crystal  case  theory  remark  result
an isolated pair of neutral Xe and Re atoms  lowest electronic state found, head-on collision, by centre-of-mass energy  scalar-relativistic ωB97M-V  not checked against measurements; lacks spin-orbit coupling, which matters here  closest-approach distance at 1 eV 2.665 Å; closest-approach distance at 3 eV 2.264 Å; closest-approach distance at 10 eV 1.897 Å; closest-approach distance at 30 eV 1.600 Å; closest-approach distance at 100 eV 1.291 Å
pair of neutral Ca and Zr atoms in vacuum  lowest electronic state found, head-on collision, by centre-of-mass energy  scalar-relativistic LDA  not checked against measurements  closest-approach distance at 1000 eV 0.562 Å; closest-approach distance at 3000 eV 0.3857 Å
pair of neutral Ne and P atoms in vacuum  lowest electronic state found, head-on collision, by centre-of-mass energy  scalar-relativistic CCSD(T)  not checked against measurements  closest-approach distance at 1000 eV 0.3496 Å; closest-approach distance at 3000 eV 0.2146 Å
pair of neutral Co and I atoms in vacuum  lowest electronic state found, head-on collision, by centre-of-mass energy  scalar-relativistic LDA  not checked against measurements  closest-approach distance at 1 eV 1.748 Å; closest-approach distance at 3 eV 1.682 Å; closest-approach distance at 10 eV 1.537 Å; closest-approach distance at 30 eV 1.342 Å; closest-approach distance at 100 eV 1.087 Å; closest-approach distance at 300 eV 0.862 Å
pair of neutral Br and Sb atoms in vacuum  lowest electronic state found, head-on collision, by centre-of-mass energy  scalar-relativistic ωB97M-V  not checked against measurements  closest-approach distance at 1000 eV 0.677 Å; closest-approach distance at 3000 eV 0.4764 Å
an isolated pair of neutral V and In atoms  lowest electronic state found, head-on collision, by centre-of-mass energy  scalar-relativistic CCSD(T)  not checked against measurements; less sure, as one determinant describes the pair poorly  closest-approach distance at 10 eV 1.679 Å
pair of neutral Rb and La atoms in vacuum  lowest electronic state found, head-on collision, by centre-of-mass energy  scalar-relativistic LDA  not checked against measurements  closest-approach distance at 1000 eV 0.697 Å; closest-approach distance at 3000 eV 0.4943 Å
pair of neutral Mg and Tl atoms in vacuum  lowest electronic state found, head-on collision, by centre-of-mass energy  scalar-relativistic ωB97M-V  not checked against measurements  closest-approach distance at 1000 eV 0.563 Å; closest-approach distance at 3000 eV 0.3899 Å
an isolated pair of neutral Sr and W atoms  lowest electronic state found, head-on collision, by centre-of-mass energy  scalar-relativistic r2SCAN  not checked against measurements; lacks spin-orbit coupling, which matters here  closest-approach distance at 1 eV 2.198 Å; closest-approach distance at 3 eV 1.982 Å; closest-approach distance at 10 eV 1.702 Å; closest-approach distance at 30 eV 1.463 Å; closest-approach distance at 100 eV 1.183 Å
pair of neutral Si and Ba atoms in vacuum  lowest electronic state found, head-on collision, by centre-of-mass energy  scalar-relativistic PBE0  not checked against measurements  closest-approach distance at 1000 eV 0.565 Å; closest-approach distance at 3000 eV 0.3793 Å
pair of neutral Rh and Ir atoms in vacuum  lowest electronic state found, head-on collision, by centre-of-mass energy  scalar-relativistic Hartree-Fock  not checked against measurements  closest-approach distance at 300 eV 0.962 Å; closest-approach distance at 1000 eV 0.733 Å; closest-approach distance at 3000 eV 0.539 Å
pair of neutral O and Ar atoms in vacuum  lowest electronic state found, head-on collision, by centre-of-mass energy  scalar-relativistic PBE0  not checked against measurements  closest-approach distance at 1 eV 1.974 Å; closest-approach distance at 3 eV 1.403 Å; closest-approach distance at 10 eV 1.149 Å; closest-approach distance at 30 eV 0.955 Å; closest-approach distance at 100 eV 0.747 Å; closest-approach distance at 300 eV 0.554 Å
pair of neutral Al and Pb atoms in vacuum  lowest electronic state found, head-on collision, by centre-of-mass energy  scalar-relativistic MP2  not checked against measurements  closest-approach distance at 300 eV 0.828 Å
pair of neutral As and Au atoms in vacuum  lowest electronic state found, head-on collision, by centre-of-mass energy  scalar-relativistic CCSD(T)  not checked against measurements  closest-approach distance at 1 eV 1.860 Å; closest-approach distance at 3 eV 1.776 Å; closest-approach distance at 10 eV 1.614 Å; closest-approach distance at 30 eV 1.411 Å; closest-approach distance at 100 eV 1.161 Å; closest-approach distance at 300 eV 0.928 Å
an isolated pair of neutral K and V atoms  lowest electronic state found, head-on collision, by centre-of-mass energy  scalar-relativistic r2SCAN  not checked against measurements  closest-approach distance at 1000 eV 0.4807 Å; closest-approach distance at 3000 eV 0.3195 Å
an isolated pair of neutral Si and Ni atoms  lowest electronic state found, head-on collision, by centre-of-mass energy  scalar-relativistic Hartree-Fock  not checked against measurements  closest-approach distance at 3000 eV 0.304 Å